{"compound": "glassy InGaZnO4", "system": "Zn atom (bonded to 5 O; 3.19 Å from the defect) at an O vacancy holding one H (charge -1; as H on metal; the missing O was bonded to 2 Ga and 1 Zn; nearest metals Ga at 1.9 Å, Zn at 2.5 Å, Ga at 2.9 Å, Ga at 3.1 Å and In at 3.6 Å)", "method": "r2SCAN meta-GGA", "remark": "such values missed their lab check; a learned potential made the glass; metals trap two of the electrons, and in HSE06 such forms are almost never as stable as charge +1; includes a lasting rearrangement of the glass", "⁶⁷Zn NMR quadrupolar coupling parameter C_Q [MHz]": -9.7, "η (EFG)": 0.84}